DFT results

| compound | system | method | remark | isotropic HFCC of magnesium-25 [MHz] | anisotropic ²⁵Mg hyperfine coupling constant b (A∥ = a + 2b) [MHz] |
|---|---|---|---|---|---|
| magnesium oxide (MgO) | Va_O-B_Mg, charge 0, spin 1/2, about Cs symmetry, nucleus: Mg with 5 O at 2.05 to 2.13 Å and 1 B at 2.48 Å, 2.48 Å from the atom with the most spin, mean of 2 alike | DD-PBE0 on HSE06 geometries | the isotropic part lacks core polarization | -9.58 | -0.93 |